ScGe on SiGe (001) by r²SCAN with HSE06 band edges -> electron barrier height 0.51 eV, hole barrier height 0.52 eV
rhombohedral RbSmO2 (10-14)/cubic BN (110) by r²SCAN+rVV10 -> interface separation energy 1.52 J/m², closest atomic contact across the interface 1.48 Å, interface dipole barrier -4.24 eV
tetragonal InGaSb2 (100) [zincblende (110)]/tetragonal HgCdTe2 (100) [zincblende (110)], lattice match 3 by r²SCAN+rVV10 -> interface separation work (W_sep) 0.92 J/m², minimum atom–atom separation across the interface 2.71 Å, interface dipole potential step 0.06 eV
TaN (10-11) (P-62m)/M'-type GdTaO4 (001) by r²SCAN+rVV10 with HSE06 band edges (remark: this method failed a lab check: a barrier's change between two metals on one substrate; 4f levels left out) -> electron barrier height 1.22 eV, hole barrier height 4.39 eV
TiN (001) in contact with β-silicon nitride-structured Si3N4 (10−10) by r²SCAN+rVV10 -> interfacial separation 2.13 Å
tetragonal BaAl2Te4 (100)/hexagonal CdSe (10-10) by r²SCAN+rVV10 -> interface separation energy 0.29 J/m², closest atomic contact across the interface 2.95 Å, interface dipole barrier -0.33 eV
LaSi2 on InP (110) by r²SCAN with HSE06 band edges (remark: this method failed a lab check: a barrier's change between two contacts on one III–V crystal; this method failed a lab check: a barrier's change between two nitrides or other such compounds on Si or Ge) -> electron barrier height 0.24 eV, hole barrier height 1.09 eV
phosphorene monolayer/Sb (0001) by r²SCAN+rVV10 -> unrelaxed work of adhesion 0.310 J/m², interfacial spacing 3.358 Å, WF of the contact 4.312 eV, vacuum-level shift ΔE_vac upon sheet adsorption 0.220 eV
cubic CaS (100)/tetragonal GeO2 (100) by r²SCAN+rVV10 -> interface separation energy 0.33 J/m², closest atomic contact across the interface 2.73 Å, interface dipole barrier -0.69 eV
cubic CuI (100)/cubic CdS (100), lattice match 2 by r²SCAN+rVV10 with dielectric-dependent hybrid r²SCAN band edges (remark: not checked against measurements) -> Ev(CuI) - Ev(CdS) 1.74 eV, Ec(CuI) - Ec(CdS) 2.08 eV
rhombohedral Ni3Se2 (10-11)/tetragonal FePt (001) by r²SCAN+rVV10 -> interface separation energy 2.90 J/m², closest atomic contact across the interface 2.38 Å, CPD 0.10 eV
P63/mmc V2AlC(0001) on C2221 Y3TaO7(110) by r²SCAN+rVV10 -> closest atomic contact across the interface 1.97 Å, interface dipole barrier 2.39 eV
CdV/Al2O3 interface by r²SCAN (remark: a learned potential made the glass) -> Φm,vac (separated metal slab) 3.863 eV, unrelaxed W_sep 0.632 J/m²
t-HfO2 (001)/cubic BaSnO3 (100) by r²SCAN+rVV10 -> interface separation energy 1.69 J/m², closest atomic contact across the interface 1.99 Å, interface dipole barrier 0.88 eV
hexagonal NbAu2 (10-11)/monoclinic HfS3 (001) by r²SCAN+rVV10 -> closest atomic contact across the interface 2.39 Å, interface dipole barrier -0.32 eV
P42/nmc HfO2(100) on P6/mmm Li3N(10-10) by r²SCAN+rVV10 with HSE06 band edges -> Ev(HfO2) - Ev(Li3N) -2.29 eV, Ec(HfO2) - Ec(Li3N) 2.01 eV